Calculated properties

Calculations on K$_{2}$NaTaNb$_{2}$O$_{9}$ (Pm, No. 6) with GGA-PBEsol yield an energy of mixing from K3TaNb2O9 and Na3TaNb2O9 in the Amm2 structure of 0.669 meV/atom.